DFT results

Crystal  System  Functional  Remark  Result
(0001)-oriented wurtzite-phase ZnO, surface-hydroxylated to 5.6 bridging OH groups/nm²  surface O atom (bonded to 3 Zn, and to Zn of the adsorbate; level with the adsorbate-free surface's top heavy atom) beside the adsorbed product of the step O-ZnEt* + N2O → O-Zn(OEt)* + N2 (earlier: ZnEt2 binds at O-H and loses Et as C2H6), coverage 0.92 per nm²  HSE06 ΔSCF on r²SCAN+rVV10 geometries  its lab check passed, but had no case like this; the slab has an unscreened polarization field; the slab's own field lowers the top's lines by roughly 0.2 eV against the substrate's; the product may have lower forms  BE(O 1s) relative to E_vac of the surface prior to adsorption (single-line experimental calibration) 532.62 eV; ΔBE(O 1s) vs. the substrate peak -0.49 eV
clean m-HfO2(-111)  O atom (in C11H10Co2O5; bonded to C; one of 3 alike) of the adsorbed product of the step CCTBA → CO* + C11H10Co2O5* (CCTBA dissociates at its Co-C bond), coverage 0.76 per nm²  r²SCAN ΔSCF on r²SCAN+rVV10 geometries  its lab check passed, but had no case like this; the product may have lower forms; less sure, as electrons probably drifted into a level that the hole pulls down  BE(O 1s) relative to E_vac of the surface prior to adsorption (single-line experimental calibration) 538.91 eV; ΔBE(O 1s) vs. the substrate peak 3.43 eV; final-state term of ΔE_B(O 1s) relative to the substrate peak 0.86 eV
a-SiO2 carrying 2.1 trimethylsilyloxy groups and 2.1 OH per square nanometre  O atom (in O3; bonded to 2 O) of reacted O3 (turned into CH3O3 (with CH3 from the slab, on Si)), coverage 0.69 per nm²  PBEsol ΔSCF on r²SCAN+rVV10 geometries  its lab check passed, but had no case like this; one small patch, and a learned potential made the glass; the surface is metastable, as it has a lower form; other products may be lower; less sure, as electrons probably drifted into a level that the hole pulls down  BE(O 1s) relative to E_vac of the surface prior to adsorption (single-line experimental calibration) 539.61 eV; ΔBE(O 1s) vs. the substrate peak 2.07 eV
hydroxylated α-Al2O3(0001) termination with 15.3 μ-OH/nm²  surface O atom (bonded to 2 Al, and to Al of the adsorbate; level with the adsorbate-free surface's top heavy atom; one of 2 alike) beside the adsorbed product of the step O-H* + O-AlBr2* → (O)2AlBr* + HBr (earlier: AlBr3 monomer binds at O-H and loses Br as HBr), coverage 0.73 per nm²  HSE06 ΔSCF on r²SCAN+rVV10 geometries  its lab check passed, but had no case like this; the product may have lower forms  BE(O 1s) relative to E_vac of the surface prior to adsorption (single-line experimental calibration) 534.04 eV; ΔBE(O 1s) vs. the substrate peak -0.12 eV
bare GaAs(110)  O atom (bonded to Ga and As of the surface) of adsorbed atomic O, coverage 0.74 per nm²  PBEsol ΔSCF on r²SCAN+rVV10 geometries  its lab check passed, but had no case like this; a bond of the surface opens  BE(O 1s) relative to E_vac of the surface prior to adsorption (single-line experimental calibration) 534.92 eV
adsorbate-free In2O3(111) in the bixbyite structure  surface O atom (bonded to In, and to Ta of the adsorbate; 1.0 Å above the adsorbate-free surface's top heavy atom) beside reacted TaCl5 (split into Cl4Ta (on In and O) and Cl (on In)), coverage 0.56 per nm²  r²SCAN ΔSCF on r²SCAN+rVV10 geometries  its lab check passed, but had no case like this; other products may be lower  BE(O 1s) relative to E_vac of the surface prior to adsorption (single-line experimental calibration) 535.64 eV; ΔBE(O 1s) vs. the substrate peak 0.70 eV; O 1s BE shift from the substrate line (initial-state part only) 0.44 eV; final-state term of ΔE_B(O 1s) relative to the substrate peak 0.26 eV
Ir(111), with a quarter layer of O in fcc hollows (2×2)  O atom (bonded to S) of intact adsorbed SOCl2, coverage 0.98 per nm²  PBEsol ΔSCF on r²SCAN+rVV10 geometries  at best metastable, as a reacted form is lower  BE(O 1s) relative to the Fermi edge with single-line experimental calibration 530.84 eV
distorted cubic TaN(100) without adsorbates  O atom (bonded to C; one of 2 alike) of intact adsorbed W(CO)6, coverage 0.65 per nm²  PBEsol ΔSCF on r²SCAN+rVV10 geometries  its lab check passed, but had no case like this; the thin slab distorts; the surface is metastable, as it has a lower form; a lower magnetic state wasn't used; the slab is probably too thin, so it may be 0.4 eV off; a charge-transfer final state, so the main line may lie higher  BE(O 1s) relative to the Fermi edge with single-line experimental calibration 532.86 eV
bare hexagonal La2O3(0001) surface  O atom (bonded to Ru) of intact adsorbed RuO4, coverage 0.83 per nm²  r²SCAN ΔSCF on r²SCAN+rVV10 geometries  its lab check passed, but had no case like this; a little less sure, as it converged slowly  BE(O 1s) relative to E_vac of the surface prior to adsorption (single-line experimental calibration) 534.75 eV
Ge(100)-2×1 surface saturated with H–Ge–Ge–OH dimers, all oriented the same way within a row  O atom (in CHO; bonded to C, and to Ge of the surface) of reacted CO (turned into CHO2 (with OH from the slab, on Ge)), coverage 0.78 per nm²  r²SCAN ΔSCF on r²SCAN+rVV10 geometries  other products may be lower  BE(O 1s) relative to E_vac of the surface prior to adsorption (single-line experimental calibration) 537.12 eV
surface-hydroxylated m-ZrO2(001) (7.5 OH_br/nm²)  surface O atom (bonded to H and 2 Zr, and to Hf of the adsorbate; 0.2 Å above the adsorbate-free surface's top heavy atom) beside the adsorbed product of the step O-HfCl3* + H2O → O-HfCl2(OH)* + HCl (earlier: HfCl4 binds at O-H and loses Cl as HCl), coverage 0.93 per nm²  r²SCAN ΔSCF on r²SCAN+rVV10 geometries  its lab check passed, but had no case like this; the product may have lower forms  BE(O 1s) relative to E_vac of the surface prior to adsorption (single-line experimental calibration) 537.09 eV; ΔBE(O 1s) vs. the substrate peak 2.07 eV; O 1s BE shift from the substrate line (initial-state part only) 0.99 eV; final-state term of ΔE_B(O 1s) relative to the substrate peak 1.08 eV
amorphous Ta2O5 with 4.7 OH per nm²  surface O atom (bonded to Ta, and to Si of the adsorbate; accepting an H bond from O; 1.2 Å below the adsorbate-free surface's top heavy atom) beside reacted SiCl4 (split into Cl3Si (on O) and Cl (with no bond to the surface)), coverage 0.79 per nm²  HSE06 ΔSCF on r²SCAN+rVV10 geometries  its lab check passed, but had no case like this; one small patch, and a learned potential made the glass; the surface is metastable, as it has a lower form; other products may be lower  BE(O 1s) relative to E_vac of the surface prior to adsorption (single-line experimental calibration) 535.67 eV; ΔBE(O 1s) vs. the substrate peak 0.35 eV
amorphous HfO2 between TaN(001) electrodes with 4.8 more O per nm²  added O atom (bonded to 1 Hf at 2.07 Å and 4 Ta at 2.16 to 2.64 Å; 0.9 Å outside the electrode's outer plane) at O on N's site (0.9 Å outside the electrode's outer plane) in a stack  r²SCAN ΔSCF  atoms' shifts narrowly missed their lab check; one small model of the interface; the stack has a lower, rebuilt form; the oxide's binding energies are probably too high  O 1s XPS peak position in binding energy (E_F = 0, calibrated to one measured peak) 531.07 eV
pristine platinum (111) substrate  O atom (bonded to C, and to Pt of the surface) of intact adsorbed HCOOH, coverage 0.94 per nm²  PBEsol ΔSCF on r²SCAN+rVV10 geometries  -  BE(O 1s) relative to the Fermi edge with single-line experimental calibration 531.95 eV
anatase TiO2(001) hydroxylated to 4.7 terminal OH groups/nm²  surface O atom (bonded to Ti, and to Ti of the adsorbate; 0.4 Å above the adsorbate-free surface's top heavy atom) beside the adsorbed product of the step O-TiBr3* + H2O → O-TiBr2(OH)* + HBr (earlier: TiBr4 binds at O-H and loses Br as HBr), coverage 0.78 per nm²  r²SCAN ΔSCF on r²SCAN+rVV10 geometries  its lab check passed, but had no case like this; the real surface's full reconstruction is left out; the product may have lower forms  BE(O 1s) relative to E_vac of the surface prior to adsorption (single-line experimental calibration) 535.57 eV; ΔBE(O 1s) vs. the substrate peak -0.08 eV; O 1s BE shift from the substrate line (initial-state part only) -0.23 eV; final-state term of ΔE_B(O 1s) relative to the substrate peak 0.15 eV
(0001) face of beta-Si3N4 bearing 6.0 NH2 and 6.0 NH species per square nanometre  O atom (in a molecule with no bond to the surface; bonded to C and Si; one of 3 alike) of intact adsorbed Si(nPr)(OMe)3, coverage 0.67 per nm²  r²SCAN ΔSCF on r²SCAN+rVV10 geometries  its lab check passed, but had no case like this  BE(O 1s) relative to E_vac of the surface prior to adsorption (single-line experimental calibration) 537.40 eV
hydroxylated (111)-oriented slab of bixbyite Y2O3 with 3.1 bridged OH groups per nm²  surface O atom (bonded to 3 Y, and to Hf of the adsorbate; 0.6 Å below the adsorbate-free surface's top heavy atom; one of 3 alike) beside reacted HfCl4 (split into Cl3Hf (on O and Y) and Cl (on Y)), coverage 0.52 per nm²  HSE06 ΔSCF on r²SCAN+rVV10 geometries  its lab check passed, but had no case like this; other products may be lower  BE(O 1s) relative to E_vac of the surface prior to adsorption (single-line experimental calibration) 533.55 eV; ΔBE(O 1s) vs. the substrate peak 0.75 eV
hydroxylated β-Ga2O3(010), with 5.8 terminal OH and 5.8 bridging OH per nm²  O atom (in HOZn; bonded to H and Zn, and to Ga of the surface; accepting an H bond from O) of the adsorbed product of the step O-ZnEt* + H2O → O-Zn(OH)* + C2H6 (earlier: ZnEt2 binds at O-H and loses Et as C2H6), coverage 0.73 per nm²  PBEsol ΔSCF on r²SCAN+rVV10 geometries  its lab check passed, but had no case like this; the product may have lower forms  BE(O 1s) relative to E_vac of the surface prior to adsorption (single-line experimental calibration) 537.31 eV; ΔBE(O 1s) vs. the substrate peak 1.54 eV
Mo(110)/monoclinic HfO2(010)/Mo(110) stack  O atom (bonded to 4 Hf at 2.10 to 2.33 Å; 2.4 Å from the defect's centre; 4.1 Å into the monoclinic HfO2(010) from the electrode's outer plane) at H on O's site (1.8 Å into the monoclinic HfO2(010) from the electrode's outer plane) in a stack  r²SCAN ΔSCF  atoms' shifts narrowly missed their lab check; one small model of the interface; atoms move off their sites; the oxide's binding energies are probably too high  O 1s XPS peak position in binding energy (E_F = 0, calibrated to one measured peak) 531.18 eV
metal-insulator-metal stack (amorphous Ta2O5, TiN(001) electrodes, O excess of 5.2 atoms/nm²)  O atom (bonded to 1 Al at 1.79 Å and 1 Ta at 1.87 Å with an angle of 144°; bonded to the added Al; 2.0 Å into the amorphous Ta2O5 from the electrode's outer plane) at Al on Ti's site (0.3 Å outside the electrode's outer plane) in a stack  PBEsol ΔSCF on r²SCAN geometries  atoms' shifts narrowly missed their lab check; one small model of the interface; the oxide's binding energies are probably too high  O 1s XPS peak position in binding energy (E_F = 0, calibrated to one measured peak) 529.90 eV
amorphous InGaZnO4 with 6.9 OH per nm²  surface O atom (bonded to H and In; accepting an H bond from F; 0.2 Å above the adsorbate-free surface's top heavy atom) beside intact adsorbed HF, coverage 0.86 per nm²  HSE06 ΔSCF on r²SCAN+rVV10 geometries  its lab check passed, but had no case like this; one small patch, and a learned potential made the glass; the surface is metastable, as it has a lower form; at best metastable, as a reacted form is lower; a bond of the surface opens  BE(O 1s) relative to E_vac of the surface prior to adsorption (single-line experimental calibration) 536.42 eV; ΔBE(O 1s) vs. the substrate peak 1.88 eV